Computed values

We ran r2SCAN+rVV10 with HSE06 band edges on a v_I center in HfI₄ (C2/c, No. 15) (8f (0.05, 0.37, 0.12)) and found that its transition level above valence band (+1/0) is 1.89 eV, its transition level below conduction band (+1/0) is 0.97 eV, its transition level above valence band (0/-1) is 2.61 eV and its transition level below conduction band (0/-1) is 0.26 eV.
We ran r2SCAN with HSE06 band edges on a Hᵢ center in c-BAs (under the most favorable growth conditions for the defect) and found that its formation energy with Fermi level at valence band top (charge +1) is 2.42 eV, its formation energy with Fermi level at valence band top (charge 0) is 3.05 eV and its formation energy with Fermi level at valence band top (charge -1) is 4.13 eV.
We ran r²SCAN on the (101) surface of CaMnSn (P4/nmm) (ending in Sn over Mn) and found that its moment within spheres of topmost atoms (Mn) is 3.95 μB.
When YAuTe2 (R3m) is calculated with r2SCAN+rVV10, the volume is 31 Å³ per atom.
We ran r2SCAN with HSE06 band edges on Sb on Ge's site in Mg6GeO8 (Fm-3m) (remark: further charges may be stable) and found that its unpaired electrons (charge +1) is 0.00 and its unpaired electrons (charge 0) is 1.
We ran r²SCAN on Y₂(SO₄)₃ (R3̄c, No. 167) and found that its nearest neighbours (S–O) is 1.47 Å and its nearest neighbours (Y–O) is 2.23 Å.
We ran r2SCAN+rVV10 on a (201̄) slab of Ta₂PdSe₆ (C2/m, No. 12) (top layer Se, then 2 Se) and found that its surface energy is 0.2 J/m².
When a (100) slab of Al₂AsP (P4̄m2, No. 115) (top layer AlAs, then AlP, from the bulk band edges) is calculated with r²SCAN, the electron affinity is 4.2 eV.
We ran r2SCAN with HSE06 band edges on a K_Ge center in diamond-cubic Ge (Fd3̄m, No. 227) (remark: further charges may be stable) and found that its transition level above valence band (0/-1) is 0.01 eV, its transition level below conduction band (0/-1) is 0.75 eV, its transition level above valence band (-1/-2) is 0.68 eV and its transition level below conduction band (-1/-2) is 0.08 eV.
When MnGe2Br6 (C2/m) is calculated with r2SCAN+U+rVV10, the exfoliation energy is 12.4 meV/Å², the exfoliation energy is 56 meV/atom, the layer ionisation energy is 6.56 eV and the layer electron affinity is 3.64 eV.
We ran r2SCAN with HSE06 band edges on wurtzite BeTe and found that its p type limit above valence band is -1.03 eV and its n type limit below conduction band is 0.99 eV.
When an As_Ga center in luzonite-type In₃GaAs₄ (P4̄3m, No. 215) is calculated with r2SCAN+rVV10 with HSE06 band edges, the zero phonon line (electron capture at charge +2) is 0.37 eV, the relaxation energy (electron capture at charge +2) is 0.17 eV, the mean phonon energy (electron capture at charge +2) is 22 meV, the lower bound on the Huang Rhys factor (electron capture at charge +2) is 7.7 and the classical barrier to nonradiative capture (electron capture at charge +2) is 0.06 eV.
We ran HSE on In_Ga–Hᵢ in wurtzite GaN (P6₃mc, No. 186) and found that its net spin moment (charge +1) is 0 μB and its net spin moment (charge -1) is 0 μB.
When a (101̄1) slab of GdOF (R3̄m, No. 166) (top layer F, then Gd) is calculated with r²SCAN, the filled surface states above valence top is 0.20 eV and the tensile surface stress averaged over directions is 1.2 N/m.
When Hf on In's site next to W on In's site in InGaZnO4 (P2/m) (an ordered alloy) is calculated with HSE, the net spin moment (charge +3) is 1 μB and the net spin moment (charge +2) is 2 μB.
When diffusion of interstitial He in ordered ferroelectric HfZrO₄ (q = 0) is calculated with r²SCAN (remark: this method missed its lab check), the migration barrier (within the (0 1 0) plane) is 1.40 eV.
We ran r2SCAN+rVV10 on a random solid solution of Mg₀.₃₇₈Ge₀.₆₂₂Te (R3m, No. 160) and found that its mixing energy is 28.6 meV/atom, its interaction parameter is 0.243 eV per shared site, its density is 5.68 g/cm³ and its volume above Vegard's law is -0.5 %.
When a Mg_In center in In₂Ti₂O₇ (C2/m, No. 12) is calculated with r2SCAN with HSE06 band edges, the transition level above valence band (0/-1) is 1.01 eV and the transition level below conduction band (0/-1) is 3.85 eV.
When a random solid solution of TeS₀.₇₅O₁.₂₅ (P4₁2₁2, No. 92) is calculated with HSE (remark: The cell didn't keep the structure that is given, since its atoms moved up to 1.7 Å from their sites and it was strained by 5%, so its values are those of a distorted form), the theoretical band gap is 2.3 eV.
When a v_P center in Pb₄O(BO₃)(PO₄) (P2₁/c, No. 14) (under the most favorable growth conditions for the defect) is calculated with r2SCAN with HSE06 band edges, the formation energy with Fermi level at valence band top (charge -5) is 13.44 eV.
When a (0001) slab of YZrAs₂ (R3̄m, No. 166) (top layer half a plane of Y, then As) is calculated with r²SCAN, the outer atoms move out from slab middle (Y) is -0.35 Å.
We ran r²SCAN on a (110) slab of Ba₂Pt₃O₈ (C2/m, No. 12) (top layer O, then O and Ba) and found that its surface energy is 0.9 J/m².
When a dilute P impurity in LaScSb (I4/mmm, No. 139) is calculated with r2SCAN+rVV10 (remark: it replaces Sb; with a chemical potential of -3.01 eV for the replaced atom), the heat of solution from its element is -3.15 eV.
We ran r2SCAN+rVV10 on a self-trapped electron in LiBaAs (P-6m2) (remark: no self-trapped carrier was found) and found that its trapping energy is 0.00 eV.